r2SCAN+rVV10 gives the reaction Ti-O + H2O → Ti-OH + H-O of one molecule with one Ti-O bond in TiSi2O6 with an amorphous structure (at one 1.81 Å bond picked as typical, with the attacked Ti bonded to 4 O, and the leaving O to 1 Si and 1 Ti at an angle of 155° to the bond, before the molecule comes) (remark: a learned potential made the glass) a Bader charge on the attacked Ti atom of 2.31 e and an AIM charge on the departing oxygen atom of -1.40 e.
r2SCAN+rVV10 gives the reaction Ti-O + HF → Ti-F + H-O of one molecule with one Ti-O bond in TiO2 with an amorphous structure (TS, one site selected for low ETS: d(Ti–O) = 1.88 Å, CN(attacked Ti) = 6 O, CN(leaving O) = 3 Ti, angles to the bond 94° and 131°) (remark: a learned potential made the glass; the attacked bond doesn't fully break; a higher saddle may lie on the way) a Bader charge on the attacked Ti atom of 2.31 e, an AIM charge on the departing oxygen atom of -1.25 e, a q_Bader(F of the molecule) of -0.74 e and a net Bader charge on the transferring H of 0.69 e.